Compound  Symmetry  Functional  Result
tetragonal Ga₃Ir₄MnCa₂  P4̄m2, tetragonal  DFT-r2SCAN  orbital-resolved DOS at E_F for Ca 3d (eV⁻¹ per Ca atom) 0.12; orbital-resolved DOS at E_F for Mn 3d (eV⁻¹ per Mn atom) 0.21; orbital-resolved DOS at E_F for Ir 5d (eV⁻¹ per Ir atom) 0.41; orbital-resolved DOS at E_F for Ga 4s (eV⁻¹ per Ga atom) 0.042; orbital-resolved DOS at E_F for Ga 4p (eV⁻¹ per Ga atom) 0.23
cubic SnLa₇  Fm3̄m, cubic  DFT-r2SCAN  orbital-resolved DOS at E_F for La 5d (eV⁻¹ per La atom) 1.08; orbital-resolved DOS at E_F for La 4f (eV⁻¹ per La atom) 0.12; orbital-resolved DOS at E_F for Sn 5s (eV⁻¹ per Sn atom) 0.014; orbital-resolved DOS at E_F for Sn 5p (eV⁻¹ per Sn atom) 0.55
orthorhombic Ga₄LaCa₂  Immm, orthorhombic  DFT-r2SCAN  orbital-resolved DOS at E_F for Ca 3d (eV⁻¹ per Ca atom) 0.38; orbital-resolved DOS at E_F for La 5d (eV⁻¹ per La atom) 0.81; orbital-resolved DOS at E_F for La 4f (eV⁻¹ per La atom) 0.055; orbital-resolved DOS at E_F for Ga 4s (eV⁻¹ per Ga atom) 0.012; orbital-resolved DOS at E_F for Ga 4p (eV⁻¹ per Ga atom) 0.43
Sr2LaIn2Sb4  C2/m  r2SCAN+rVV10  orbital-resolved DOS at E_F for Sr 4d (eV⁻¹ per Sr atom) 0.40; orbital-resolved DOS at E_F for La 5d (eV⁻¹ per La atom) 0.98; orbital-resolved DOS at E_F for La 4f (eV⁻¹ per La atom) 0.11; orbital-resolved DOS at E_F for In 5s (eV⁻¹ per In atom) 0.30; orbital-resolved DOS at E_F for In 5p (eV⁻¹ per In atom) 0.20; orbital-resolved DOS at E_F for Sb 5s (eV⁻¹ per Sb atom) 0.014
monoclinic PaInTl₂Se₄  P2/m, monoclinic  r2SCAN+rVV10  orbital-resolved DOS at E_F for Se 4p (eV⁻¹ per Se atom) 0.15
tetragonal MgLaSiH  P4/nmm, tetragonal  DFT-r2SCAN  orbital-resolved DOS at E_F for La 5d (eV⁻¹ per La atom) 0.042; orbital-resolved DOS at E_F for La 4f (eV⁻¹ per La atom) 0.012; orbital-resolved DOS at E_F for Si 3p (eV⁻¹ per Si atom) 0.040; orbital-resolved DOS at E_F for H 1s (eV⁻¹ per H atom) 0.008
orthorhombic Co₃La₂Si₅  Ibam, orthorhombic  DFT-r2SCAN  orbital-resolved DOS at E_F for La 5d (eV⁻¹ per La atom) 0.47; orbital-resolved DOS at E_F for La 4f (eV⁻¹ per La atom) 0.078; orbital-resolved DOS at E_F for Co 3d (eV⁻¹ per Co atom) 0.81; orbital-resolved DOS at E_F for Si 3p (eV⁻¹ per Si atom) 0.24
Ba3Ga2Al3  Cmcm  DFT-r2SCAN  orbital-resolved DOS at E_F for Ba 5d (eV⁻¹ per Ba atom) 0.50; orbital-resolved DOS at E_F for Ga 4s (eV⁻¹ per Ga atom) 0.007; orbital-resolved DOS at E_F for Ga 4p (eV⁻¹ per Ga atom) 0.28; orbital-resolved DOS at E_F for Al 3p (eV⁻¹ per Al atom) 0.35
tetragonal Zn₂ScBa  P4/mmm, tetragonal  DFT-r2SCAN  orbital-resolved DOS at E_F for Ba 5d (eV⁻¹ per Ba atom) 0.58; orbital-resolved DOS at E_F for Sc 3d (eV⁻¹ per Sc atom) 1.02; orbital-resolved DOS at E_F for Zn 3d (eV⁻¹ per Zn atom) 0.010
La3Rh2In3Ge  P-62m  DFT-r2SCAN  orbital-resolved DOS at E_F for Ge 4p (eV⁻¹ per Ge atom) 0.10
tetragonal ZnRh₅La₂B₂  P4/mbm, tetragonal  DFT-r2SCAN  orbital-resolved DOS at E_F for La 5d (eV⁻¹ per La atom) 0.20; orbital-resolved DOS at E_F for La 4f (eV⁻¹ per La atom) 0.030; orbital-resolved DOS at E_F for Rh 4d (eV⁻¹ per Rh atom) 0.33; orbital-resolved DOS at E_F for Zn 3d (eV⁻¹ per Zn atom) 0.006; orbital-resolved DOS at E_F for B 2p (eV⁻¹ per B atom) 0.22
hexagonal Ga₂La  P6/mmm, hexagonal  DFT-r2SCAN  orbital-resolved DOS at E_F for La 5d (eV⁻¹ per La atom) 0.86; orbital-resolved DOS at E_F for La 4f (eV⁻¹ per La atom) 0.060; orbital-resolved DOS at E_F for Ga 4s (eV⁻¹ per Ga atom) 0.008; orbital-resolved DOS at E_F for Ga 4p (eV⁻¹ per Ga atom) 0.20